Relaxed structures from a DFT study of interstitial O near the interface of amorphous Al2O3 on amorphous In3GaZn2O8

They can include metastable forms and reference structures, such as a clean host or a free molecule. Learned potentials proposed many of the starting structures, and made any amorphous part.

A periodic cell (Al52Ga10In30O159Zn20, charge +2), relaxed in HSE06:
271
Lattice="11 0 0 0 11 0 0 0 26.1985" pbc="T T T"
O 0.313 10.095 0.237
O 9.857 4.813 0.34
O 5.332 7.094 0.277
O 7.475 9.367 0.308
In 8.118 3.544 0.395
In 2.622 3.611 0.613
Zn 3.545 0.262 0.77
Zn 6.883 0.124 0.855
Ga 5.665 5.291 0.947
In 9.369 9.08 1.038
O 5.959 3.189 1.075
O 1.268 7.703 1.139
In 3.406 7.461 1.161
O 3.812 5.187 1.383
In 0.062 6.064 1.452
Zn 10.969 2.516 1.651
O 9.1 2.388 1.755
O 3.204 9.644 1.8
O 3.274 1.983 1.923
Zn 1.276 9.748 1.968
O 1.075 4.124 2.085
O 9.482 7.349 2.278
O 5.782 0.09 2.462
O 8.811 10.475 2.54
O 0.79 0.851 2.574
O 6.55 5.734 2.577
In 5.354 2.114 2.735
Zn 8.388 5.857 3.045
O 3.976 7.226 3.172
Zn 4.064 5.113 3.373
Ga 10.261 0.098 3.479
Ga 2.304 1.53 3.488
Zn 8.813 2.701 3.604
O 0.58 6.529 3.61
O 0.174 9.439 3.61
In 4.225 9.492 3.614
O 7.113 1.929 3.951
O 9.461 4.492 3.972
O 4.752 3.501 4.11
Ga 10.189 7.743 4.077
O 6.08 8.941 4.238
In 7.208 10.7 4.2
O 3.437 0.347 4.332
In 0.658 4.465 4.269
Zn 2.345 7.091 4.324
O 9.967 1.453 4.627
In 6.281 6.91 4.569
O 1.694 2.624 4.837
O 2.651 5.244 4.806
O 8.488 7.113 4.795
O 2.883 8.714 5.212
Zn 1.12 9.49 5.391
In 6.239 2.884 5.606
O 6.84 5.022 5.617
O 8.757 10.163 5.608
O 10.759 8.097 5.862
O 6.285 0.517 6.01
Zn 4.264 0.536 6.078
In 8.947 4.897 6.079
O 0.102 4.886 6.243
O 5.041 6.888 6.242
In 3.013 3.955 6.307
In 9.125 1.025 6.524
Zn 1.085 1.632 6.506
O 4.433 2.44 6.579
O 8.044 2.948 6.728
In 8.848 8.41 6.848
O 1.024 10.688 6.852
Zn 0.32 6.596 7.054
In 3.838 8.261 7.123
Zn 5.823 5.464 7.288
O 10.517 2.174 7.428
O 9.267 6.394 7.576
O 4.269 10.284 7.594
O 2.064 2.806 7.767
O 1.733 7.78 7.83
O 7.101 8.716 7.907
In 6.405 10.751 8.005
O 4.107 4.721 8.069
Ga 0.873 9.486 8.216
O 8.332 0.556 8.43
In 3.963 2.515 8.691
O 10.129 9.085 8.732
O 5.919 1.715 8.914
In 7.73 2.787 8.851
O 6.769 4.826 8.882
In 0.296 3.002 9.126
Zn 8.579 5.6 9.238
O 4.338 8.01 9.193
O 9.369 3.85 9.722
Zn 2.184 7.531 9.808
In 6.502 8.113 9.818
O 1.789 9.629 9.815
O 3.269 1.021 9.943
In 3.938 10.069 9.86
In 4.711 5.234 10.035
O 6.063 10.141 10.157
In 9.186 0.129 10.271
O 10.863 1.256 10.256
Ga 10.076 8.069 10.322
O 1.718 3.786 10.397
O 8.431 7.203 10.381
Zn 1.52 0.437 10.636
O 0.439 6.915 10.6
O 4.531 3.272 10.683
Zn 5.878 1.679 10.916
O 7.908 1.728 10.914
O 3.127 6.356 11.036
O 5.93 6.51 11.111
O 9.787 9.52 11.511
Ga 2.904 2.856 11.568
In 1.333 5.367 11.84
In 9.119 3.027 11.941
O 3.714 9.534 12.007
Zn 7.782 6.488 12.166
O 2.074 1.355 12.273
In 4.43 7.476 12.297
O 10.746 4.056 12.465
O 5.332 1.187 12.671
O 7.907 4.629 12.678
O 6.206 8.5 12.747
O 2.872 4.2 12.809
Zn 5.539 10.302 12.752
O 10.017 1.405 13.269
Ga 9.929 8.975 13.304
O 8.693 7.606 13.519
Ga 0.83 1.446 13.582
O 0.643 8.438 13.736
In 2.486 9.503 13.693
O 0.858 5.728 13.976
O 3.398 7.576 14.028
Ga 5.907 1.973 14.195
O 5.599 3.824 14.248
Al 10.962 4.265 14.184
Al 7.357 4.22 14.284
O 7.711 2.447 14.409
Zn 3.78 4.436 14.395
O 1.388 0.017 14.611
In 7.136 8.546 14.607
O 1.004 2.93 14.652
O 6.407 10.508 14.658
O 9.453 9.95 14.827
Al 0.785 7.131 14.943
In 9.148 1.084 15.177
O 9.569 4.458 15.279
O 7.296 5.662 15.39
O 3.091 9.422 15.765
O 5.285 1.566 15.93
O 4.077 5.809 15.908
O 10.24 7.282 15.852
Al 3.652 7.669 15.868
Al 8.98 6.028 15.993
O 5.644 7.698 15.956
O 3.066 3.566 16.246
O 1.951 6.916 16.213
Al 6.194 0.07 16.3
Al 9.802 8.981 16.304
Al 1.849 10.573 16.332
Al 1.272 2.684 16.386
Al 5.776 5.894 16.422
O 10.44 2.099 16.585
O 8.114 8.447 16.619
Al 2.483 5.267 16.724
O 7.882 0.41 16.775
O 2.048 1.221 16.93
Al 4.587 2.885 16.926
O 0.76 4.367 16.955
O 0.31 9.724 16.993
Al 9.716 3.625 17.159
O 5.741 4.218 17.218
O 5.536 9.849 17.375
Al 6.56 8.29 17.504
O 8.92 5.248 17.596
O 8.042 2.925 17.696
O 6.644 6.433 17.982
O 3.892 7.753 17.954
Al 7.28 4.497 18.076
O 2.599 10.313 18.2
Al 7.955 1.282 18.31
Al 4.099 9.448 18.323
O 4.247 2.068 18.422
O 2.553 5.35 18.506
Al 2.566 1.245 18.738
Al 0.911 9.642 18.727
Al 0.991 4.432 18.779
O 1.5 2.714 18.93
O 10.216 3.546 18.985
O 6.516 0.664 19.133
Al 2.855 6.955 19.16
O 6.87 8.572 19.245
O 9.363 0.936 19.345
O 1.466 8.04 19.331
O 10.277 9.102 19.41
O 0.831 0.304 19.546
Al 10.912 1.952 19.499
O 0.094 5.764 19.49
Al 7.278 6.869 19.707
O 7.543 4.75 19.813
Al 9.426 5.063 19.817
Al 5.132 1.604 19.918
Al 10.797 7.441 20.007
O 4.534 9.614 20.041
O 9.007 6.852 20.09
Al 6.341 10.012 20.245
Al 9.48 10.404 20.26
O 3.373 1.072 20.42
O 3.553 6.664 20.791
O 6.017 2.844 20.919
O 6.094 6.372 20.94
O 7.957 10.22 21.039
O 0.434 2.02 21.253
Al 6.282 4.603 21.279
Al 0.942 0.325 21.419
O 5.594 0.429 21.378
Al 3.851 10.646 21.388
O 9.737 4.562 21.495
O 2.12 10.005 21.54
O 1.564 4.706 21.692
O 10.437 10.468 21.73
O 0.526 7.247 21.755
Al 4.986 7.479 21.809
Al 3.088 5.479 21.995
O 6.092 8.863 21.98
O 4.493 4.453 22.223
Al 6.521 1.697 22.262
Al 1.19 3.1 22.353
Al 10.991 5.543 22.385
Al 1.69 8.497 22.392
O 8.208 2.128 22.648
Al 7.536 9.604 22.625
O 3.4 8.136 22.737
O 7.28 4.718 22.811
Al 8.908 3.852 22.913
O 2.666 2.479 23.136
O 3.93 10.943 23.249
O 0.935 0.53 23.439
O 0.019 3.768 23.431
O 8.992 8.96 23.414
Al 10.418 10.133 23.445
Al 4.153 3.346 23.549
O 5.245 6.666 23.527
O 7.014 0.036 23.614
O 5.589 2.299 23.698
O 9.82 5.95 23.66
Al 2.595 0.852 23.888
O 2.876 5.666 23.896
O 0.732 8.947 23.865
Al 6.665 5.765 24.096
Al 8.406 1.433 24.318
O 1.543 5.827 24.326
Al 9.264 7.426 24.326
Al 4.067 7.781 24.324
Al 5.354 10.748 24.289
O 9.786 0.35 24.647
O 9.028 3.221 24.673
O 7.568 7.15 24.775
O 5.306 9.059 24.764
Al 10.678 3.93 25.163
O 4.048 3.287 25.331
Al 0.469 0.696 25.408
O 2.768 8.105 25.434
O 1.286 5.001 25.464
O 2.277 0.643 25.57
Al 5.629 2.38 25.602
O 6.585 4.759 25.558
Al 0.972 8.467 25.624
O 10.233 7.82 25.739
Al 6.49 8.186 25.732
O 5.087 0.632 25.818
O 7.358 1.647 25.758
O 0.436 2.437 25.934

A periodic cell (Al104Ga20In60O317Zn40, charge +2), relaxed in HSE06:
541
Lattice="11 11 0 -11 11 0 0 0 26.1985" pbc="T T T"
O -3.419 9.485 0.201
O 0.331 10.047 0.222
O 0.323 21.095 0.213
O 5.383 7.038 0.293
O 7.495 9.378 0.321
In -2.872 3.511 0.407
O -1.112 4.775 0.351
In -2.711 14.506 0.388
In 2.659 3.613 0.631
O -5.455 7.329 0.668
In 2.607 14.771 0.666
Zn -4.065 11.192 0.814
Zn 6.909 11.158 0.842
Zn -7.376 11.309 0.757
Zn 3.546 11.293 0.785
In -1.6 9.058 1.034
Ga -5.282 16.236 0.972
O -1.766 16.172 1.008
Ga -5.242 5.466 1.06
O 1.288 7.682 1.141
O 5.951 14.135 1.057
O -4.934 14.213 1.122
In 3.461 18.517 1.101
O 1.317 18.736 1.128
In -1.61 20.101 1.081
In 3.436 7.426 1.159
O 3.858 5.163 1.404
In 0.085 6.038 1.449
O 3.899 16.268 1.397
In 0.095 17.036 1.396
Zn -0.008 2.503 1.631
Zn 0.087 13.407 1.621
O -1.784 13.23 1.711
O -1.879 2.375 1.764
O 3.249 9.633 1.779
O -7.745 9.687 1.772
Zn -9.684 9.727 1.945
O -7.664 12.997 1.935
O 3.287 13.011 1.913
Zn 1.324 9.729 1.968
O 1.103 4.107 2.084
O -1.489 7.326 2.284
O 1.081 14.963 2.272
O -5.13 11.109 2.441
O -1.529 18.489 2.389
O 5.82 11.102 2.454
O 0.833 0.873 2.564
O -2.137 10.407 2.578
O 8.848 10.536 2.556
O 0.867 11.763 2.587
O -4.489 16.74 2.649
O -4.409 5.685 2.74
In -5.586 13.117 2.749
In 5.36 13.127 2.741
Zn -2.547 16.73 2.709
Zn -2.55 5.844 3.098
O 3.973 7.237 3.159
O -7.075 7.259 3.168
Zn 4.182 5.14 3.401
Zn 4.074 16.154 3.408
Ga -0.691 11.066 3.491
Ga 10.324 11.106 3.487
Ga -8.646 12.516 3.481
Ga 2.346 12.542 3.491
Zn -2.107 13.696 3.542
Zn -2.153 2.686 3.613
O 0.612 6.509 3.62
In -6.768 9.44 3.611
O 0.226 9.401 3.626
In 4.276 9.473 3.596
O 0.574 17.498 3.585
O 0.246 20.466 3.622
O -1.488 4.471 4.004
O -3.811 12.931 3.953
O 7.132 12.946 3.957
O -1.567 15.49 4.004
Ga -0.761 7.739 4.086
O -6.215 14.48 4.139
O 4.761 14.52 4.133
Ga -0.802 18.721 4.104
O 6.14 8.929 4.204
In -3.75 10.685 4.178
In 7.251 10.702 4.185
In 0.714 4.449 4.275
Zn 2.38 7.082 4.325
O -4.9 8.938 4.251
O -7.52 11.321 4.324
O 3.502 11.343 4.312
In 0.644 15.434 4.297
Zn 2.307 18.093 4.304
O -0.981 1.459 4.642
In -4.655 6.915 4.616
In 6.421 6.9 4.572
O -0.973 12.441 4.616
O 1.752 2.608 4.843
O 2.709 5.238 4.809
O -2.458 7.13 4.824
O 2.658 16.256 4.834
O 1.755 13.582 4.889
O -2.468 18.129 4.976
O -8.092 8.691 5.239
O 2.94 8.7 5.223
Zn 1.178 9.471 5.396
Zn 1.157 20.5 5.394
O -2.2 10.152 5.606
O 8.796 10.162 5.617
In -4.698 13.869 5.611
In 6.275 13.893 5.61
O -4.096 5.017 5.668
O -4.153 15.993 5.651
O -0.186 8.084 5.884
O -0.177 19.092 5.87
O -4.666 11.502 6.002
O 6.327 11.498 6.009
In -2.047 15.963 6.047
In -1.991 4.856 6.115
Zn -6.686 11.514 6.065
Zn 4.31 11.522 6.065
O 5.137 6.92 6.245
In 3.082 3.92 6.285
O 0.159 4.865 6.257
O -5.904 6.883 6.273
In 3.055 14.914 6.277
O 0.11 15.863 6.268
Zn 1.124 1.626 6.511
In -1.854 12.032 6.497
In 9.165 12.012 6.527
Zn 1.14 12.588 6.522
O -6.51 13.41 6.594
O 4.484 13.421 6.594
O -2.918 2.927 6.743
O -2.904 13.939 6.747
In -2.107 8.397 6.843
In -2.132 19.387 6.837
O -9.933 10.686 6.871
O 1.118 10.65 6.869
Zn 0.374 6.577 7.061
In -7.144 8.241 7.128
In 3.896 8.254 7.125
Zn 0.353 17.577 7.063
Zn -5.14 5.447 7.314
Zn -5.149 16.464 7.296
O -0.444 2.167 7.436
O -0.425 13.066 7.473
O -1.676 6.377 7.595
O -6.69 10.268 7.594
O 4.306 10.283 7.606
O -1.674 17.393 7.625
O 2.11 2.801 7.769
O 2.104 13.799 7.771
O 1.782 7.758 7.851
O -3.847 8.697 7.919
O 1.762 18.764 7.855
O 7.154 8.729 7.955
In -4.559 10.733 7.999
In 6.438 10.747 8.008
O 4.146 4.712 8.074
O 4.149 15.704 8.083
Ga 0.919 9.46 8.228
Ga 0.905 20.473 8.223
O -2.638 11.53 8.412
O 8.361 11.561 8.435
In -6.995 13.504 8.696
In 3.991 13.514 8.701
O -0.829 9.087 8.764
In -3.232 13.765 8.849
O -0.838 20.101 8.761
O -4.188 4.809 8.91
O -5.046 12.697 8.928
O 5.944 12.704 8.924
In 7.76 13.77 8.862
O -4.203 15.813 8.904
In 0.341 2.99 9.13
In 0.339 13.984 9.123
Zn -2.379 5.587 9.248
O -6.634 7.997 9.205
O 4.371 8.009 9.21
Zn -2.385 16.578 9.247
O -1.593 3.833 9.733
O -1.59 14.825 9.72
Zn 2.239 7.504 9.816
In -4.465 8.102 9.825
O -9.173 9.622 9.822
O 1.82 9.623 9.834
Zn 2.218 18.518 9.821
In 6.54 8.124 9.855
In -7.028 10.064 9.855
In 3.959 10.072 9.862
In 4.779 5.214 10.039
O -7.698 12.016 9.957
O 3.286 12.028 9.975
In 4.747 16.217 10.048
O -4.909 10.128 10.15
O 6.077 10.153 10.179
In -1.767 11.092 10.232
O -0.103 1.25 10.269
Ga -0.879 8.051 10.344
In 9.229 11.109 10.255
O -0.12 12.267 10.316
Ga -0.893 19.053 10.326
O 1.749 3.771 10.419
O -2.528 7.188 10.396
O 1.77 14.767 10.389
O -2.534 18.185 10.398
O 0.488 6.902 10.625
Zn -9.446 11.425 10.642
O 0.476 17.908 10.626
Zn 1.535 11.422 10.668
O -6.43 14.258 10.696
O 4.57 14.26 10.705
Zn 5.911 12.65 10.921
Zn -5.072 12.661 10.933
O -3.052 12.684 10.902
O 7.938 12.706 10.918
O 3.171 6.319 11.044
O -5.038 6.502 11.122
O 5.972 6.503 11.13
O 3.159 17.337 11.051
O -1.182 9.504 11.527
O -1.193 20.51 11.514
Ga -8.053 13.841 11.578
Ga 2.937 13.82 11.571
In 1.367 16.338 11.841
In -1.859 3.018 11.934
In 1.371 5.345 11.866
In -1.816 13.975 11.909
O -7.276 9.537 12.016
O 3.715 9.514 12.014
Zn -3.193 6.466 12.168
Zn -3.173 17.419 12.162
In -6.55 7.481 12.297
In 4.456 7.461 12.299
O 2.093 12.339 12.307
O -8.909 12.352 12.281
O -0.181 14.996 12.442
O -0.239 4.048 12.479
O -3.066 15.557 12.633
O -3.074 4.612 12.695
O -4.786 8.51 12.741
O 6.203 8.518 12.75
O -5.643 12.202 12.698
O 5.331 12.192 12.679
O 2.902 4.168 12.843
Zn -5.473 10.312 12.797
Zn 5.525 10.309 12.773
O 2.873 15.157 12.827
O -0.982 1.412 13.28
Ga -1.071 8.967 13.32
O -0.968 12.39 13.307
Ga -1.087 19.965 13.3
O -2.307 7.592 13.53
O -2.317 18.592 13.507
Ga 0.835 1.454 13.576
Ga 0.849 12.433 13.617
In -8.53 9.483 13.68
In 2.479 9.451 13.683
O 0.626 19.42 13.739
O 0.634 8.398 13.755
O 0.868 5.702 13.996
O 3.408 7.524 14.026
O 0.863 16.694 13.997
O 3.394 18.562 14.02
Al -0.05 4.254 14.201
Ga -5.079 13.017 14.217
Ga 5.896 12.978 14.206
Al -0.037 15.223 14.166
Al -3.638 4.211 14.299
O 5.599 14.829 14.256
O -5.318 14.859 14.273
Al -3.486 15.207 14.308
Zn 3.85 4.441 14.4
O 7.702 13.439 14.433
Zn 3.776 15.446 14.402
O -3.273 13.406 14.453
In -3.874 8.515 14.61
In 7.126 8.527 14.608
O -9.614 11.016 14.592
O 1.366 10.953 14.594
O 0.991 2.919 14.674
O -4.63 10.456 14.686
O 6.396 10.501 14.67
O 0.955 13.889 14.733
O -1.559 9.931 14.848
O 9.435 9.946 14.816
Al 0.745 18.113 14.94
Al 0.779 7.1 14.966
O -1.542 15.476 15.067
In -1.838 12.079 15.219
In 9.143 12.078 15.185
O -1.439 4.456 15.304
O -3.717 5.647 15.411
O -3.708 16.695 15.371
O -7.93 9.414 15.746
O 3.081 9.371 15.757
O 4.087 5.776 15.939
O -0.763 7.253 15.873
Al 3.657 7.629 15.869
Al -7.375 7.651 15.863
O -5.723 12.557 15.947
O 5.267 12.568 15.936
O 4.036 16.789 15.903
O -0.798 18.274 15.853
Al -2.04 6.019 16.027
O -5.365 7.679 15.958
O 5.628 7.682 15.964
Al -2.015 16.972 15.954
O 1.955 6.877 16.228
O 1.909 17.899 16.213
O 3.065 3.538 16.279
Al -1.207 8.951 16.313
Al 1.837 10.518 16.307
Al -9.162 10.571 16.305
Al -4.829 11.051 16.309
Al 6.182 11.073 16.306
O 3.017 14.545 16.265
Al -1.227 19.983 16.304
Al 1.254 2.669 16.405
Al -5.261 5.875 16.425
Al 5.799 5.861 16.422
Al 1.242 13.651 16.497
O -0.584 2.095 16.605
O -2.889 8.404 16.631
O 8.08 8.5 16.619
Al 2.484 5.23 16.748
O -0.586 13.063 16.681
Al 2.368 16.214 16.697
O -3.143 11.379 16.793
O 7.865 11.43 16.788
O 2.077 12.155 16.875
Al 4.549 13.881 16.932
O 0.29 20.754 16.944
O 0.751 4.337 17
O 0.305 9.682 16.993
O -8.979 12.202 16.951
Al -6.415 13.864 16.968
O 0.659 15.333 17.013
Al -1.298 3.618 17.202
O -5.234 15.183 17.241
O 5.71 15.208 17.234
O -5.477 9.834 17.41
O 5.514 9.852 17.373
Al -1.197 14.598 17.355
Al -4.444 8.266 17.512
Al 6.54 8.289 17.495
O -2.085 16.175 17.535
O -2.103 5.243 17.633
O 8.02 13.94 17.741
O -2.927 13.879 17.792
O -7.16 7.771 17.859
O -4.391 6.425 17.994
O 3.888 7.73 17.972
O -4.35 17.414 17.977
Al -3.759 4.506 18.111
Al -3.692 15.451 18.106
O -8.402 10.303 18.221
O 2.583 10.267 18.201
Al -6.918 9.425 18.332
Al 4.094 9.425 18.329
Al -3.06 12.231 18.335
Al 7.936 12.292 18.328
O 4.211 13.053 18.422
O 2.542 16.33 18.445
O 2.545 5.324 18.533
O -6.768 13.044 18.466
Al 0.9 9.589 18.727
Al 2.555 12.173 18.696
Al 0.833 20.67 18.682
Al 0.986 4.404 18.831
Al -8.455 12.2 18.763
O 1.437 13.605 18.778
Al 2.694 17.99 18.949
O 1.494 2.682 18.987
O -0.798 3.525 19.028
O 6.487 11.694 19.145
Al 1.105 15.399 19.076
Al 2.846 6.934 19.169
O 6.816 8.569 19.24
O -4.505 11.604 19.16
O -0.78 14.521 19.156
O 1.327 19.049 19.17
O -4.13 8.556 19.26
O -1.644 11.876 19.341
O -0.842 20.153 19.297
O 1.451 8 19.352
O -0.743 9.039 19.393
O 9.334 11.953 19.375
O 0.053 16.794 19.439
O 0.056 5.74 19.502
Al -0.104 12.878 19.497
Al -0.102 1.93 19.556
O 0.8 11.23 19.556
O -10.195 11.277 19.559
Al -3.744 6.834 19.74
Al -3.781 17.862 19.684
O -3.524 4.797 19.859
Al -1.605 5.041 19.862
Al 5.081 12.625 19.93
O -3.441 15.704 19.853
Al -1.548 16.067 19.93
Al -0.339 18.481 19.905
Al -0.219 7.402 20.041
O 4.525 9.617 20.04
Al -5.891 12.543 19.962
O -2.071 17.835 20.018
O -6.469 9.388 20.127
O -2.018 6.831 20.154
Al 6.318 10.023 20.241
Al -4.602 10.011 20.286
Al -1.482 10.36 20.258
Al 9.44 10.41 20.266
O -7.62 11.92 20.42
O 3.321 12.043 20.406
O 3.437 17.81 20.539
O 3.521 6.657 20.804
O 6.043 6.346 20.908
O -5.057 6.441 20.904
O -4.992 13.797 20.936
O 1.844 15.354 20.9
O 7.919 10.207 21.04
O 5.87 13.92 20.965
O -2.998 10.248 21.062
O 0.421 12.965 21.248
O 0.435 1.946 21.299
Al -6.179 7.816 21.273
Al -4.742 15.577 21.271
Al 3.841 10.63 21.387
Al 0.963 11.282 21.436
O -5.419 11.364 21.391
O 5.565 11.462 21.367
Al 6.104 15.696 21.352
O -1.31 4.519 21.539
O 2.131 9.952 21.525
Al -7.208 10.515 21.482
Al -10.073 11.226 21.452
O 1.555 4.641 21.591
O -8.936 9.875 21.571
O -1.123 15.66 21.611
Al 2.934 16.543 21.646
O 0.145 18.467 21.619
O -0.528 10.396 21.725
O 10.375 10.464 21.743
O 0.524 7.186 21.789
Al 4.964 7.46 21.812
O -4.823 8.825 21.942
Al 3.056 5.43 21.962
O 6.065 8.852 21.987
Al 1.377 14.132 22.077
O -6.515 15.435 22.21
Al 1.209 3.064 22.341
Al -4.446 12.662 22.281
Al 6.447 12.744 22.274
O 4.341 15.636 22.259
Al -0.015 5.464 22.434
Al 1.697 8.454 22.391
Al 1.678 19.193 22.392
Al 0.112 16.791 22.507
O -7.378 8.293 22.574
Al -3.436 9.591 22.637
Al 7.514 9.595 22.631
O 8.119 13.2 22.639
O 3.405 8.13 22.747
O -2.788 13.277 22.686
O -3.739 15.803 22.796
O 1.876 17.346 22.805
Al -2.254 3.955 22.945
O -3.875 4.811 22.881
O 2.759 13.433 23.01
Al -2.109 15.071 22.957
O -8.319 13.44 23.116
O 3.957 10.905 23.238
O -7.053 10.95 23.298
O 0.641 15.065 23.335
O -1.984 8.927 23.408
Al -0.562 10.072 23.433
O 0.988 11.482 23.408
Al -0.587 21.046 23.441
O 0.157 3.823 23.461
O 5.227 6.666 23.525
O -10.042 11.45 23.468
Al -6.858 14.329 23.545
Al 4.13 14.423 23.533
O -2.061 19.922 23.457
O 6.989 11.045 23.595
O -3.938 11.093 23.558
O -1.266 5.882 23.658
O -5.422 13.282 23.679
O 5.566 13.388 23.713
O 2.845 5.593 23.846
O -1.175 16.913 23.753
O 0.754 8.907 23.87
Al -8.401 11.839 23.911
Al 2.639 11.859 23.855
O 0.704 19.837 23.856
Al -4.397 16.757 24.125
O -5.997 6.469 24.194
Al -6.879 7.939 24.211
Al -4.431 5.805 24.264
O 1.544 5.83 24.337
Al -1.761 7.389 24.33
Al 4.087 7.8 24.322
Al 5.359 10.72 24.303
Al -5.587 10.868 24.307
Al 8.41 12.444 24.276
Al -2.457 12.501 24.257
Al -1.756 18.404 24.393
O -1.958 3.242 24.628
O -1.17 11.332 24.591
O 9.777 11.336 24.598
O -1.635 14.359 24.607
O -3.464 7.222 24.76
O 5.332 9.039 24.799
O -5.642 9.157 24.77
O -3.446 18.088 24.834
Al 0.099 14.834 24.968
Al -0.307 3.917 25.157
O -6.941 14.304 25.327
O 3.99 14.347 25.314
O 2.792 19.107 25.344
Al 0.468 0.67 25.387
O 2.79 8.054 25.439
Al 0.527 11.602 25.364
O 1.297 5.022 25.49
O 2.325 11.549 25.523
O -4.504 15.603 25.464
Al 0.989 8.417 25.626
O -8.698 11.674 25.596
O -3.526 12.793 25.645
Al 5.574 13.383 25.614
Al -5.265 13.56 25.574
Al 0.985 19.445 25.613
O -0.753 7.767 25.726
O 7.36 12.659 25.716
O -4.258 4.889 25.77
Al 6.516 8.171 25.782
Al -4.488 8.269 25.767
O 5.081 11.636 25.8
O -5.789 11.746 25.85
O -0.77 18.8 25.791
O 0.408 2.407 25.909
O 0.476 13.316 25.865
O 1.025 15.936 25.988
